DFT results

rhombohedral CdSnS$_{2}$ (cadmium tin sulfide) [R3m, No. 160], uniaxial strain ε = +0.75% along [1$\bar{1}$00] by DFT-LDA (remark: doubtful) -> effective mass of electrons 0.34 m_e
tetragonal TiIrAl$_{2}$ intermetallic [I4/mmm, No. 139] by DFT (PBE) -> formation energy per atom -0.6 eV atom⁻¹
GeSi4 [R3m], -1.5% uniaxial strain along [11-20] by SevenNet-l3i5 (machine-learned potential) -> volume per atom 21 Å³ per atom
orthorhombic ordered Ta$_{0.375}$Nb$_{0.625}$ [Pmmm, No. 47] by DFT (r2SCAN) -> ρ$_{calc}$ 11.60 g/cm3, average nearest-neighbor distance ⟨d$_{NN}$⟩ 2.846 Å, cell parameter a 3.307 Å, b lattice parameter 4.666 Å, c-axis lattice parameter 9.349 Å, ⟨d⟩ from the Nb site to its 8 NNs 2.860 Å
MnPdPt2Ni4 [Pmm2] by PET-OMat-S (machine-learned potential) -> Hill shear modulus 75.24 GPa, aggregate Young's modulus Y (VRH) 196.5 GPa, Poisson's ratio from the Hill-averaged bulk and shear moduli 0.306, longitudinal acoustic velocity (polycrystalline average) 4.623 km s⁻¹, transverse wave speed c$_{T}$ in a polycrystalline solid 2.445 km s⁻¹, Debye temperature from elastic constants 346.3 K
hexagonal Al$_{2}$BN$_{3}$ [P6$_{3}$mc, No. 186], pressure: 4 GPa by DFT (r2SCAN) -> volume per atom 9 Å³ per atom
orthorhombic TaTi$_{3}$Si$_{3}$Ge [Pmm2, No. 25] by MACE-MPA-0 (machine-learned potential) -> volume per atom 15 Å³ per atom
Sr3ZrSn2O9 [Cmmm] by MACE-MPA-0 (machine-learned potential) -> volume per atom 14 Å³ per atom